{"formula": "Al3Pb3SbSi2O14", "sg": "P321, no. 150", "xc": "r²SCAN+rVV10", "energy of formation [eV per atom]": -2.53}